DFT results

[r²SCAN] NiMnAs [P-62m]: ρλ along the worst axis = 41.9 ×10⁻¹⁶ Ω m²
[r²SCAN] AgTiB [R-3m]: free-carrier plasma energy without interband screening = 2.59 eV, lowest of the three principal unscreened plasma energies = 2.17 eV, energy of the lowest plasmon mode = 10.21 eV, plasmonic quality factor −ε_1/ε_2 at 633 nm = 0.67, solar absorptivity of the opaque material = 40 %, visible light transmission (VLT) through a 10 nm film = 35 %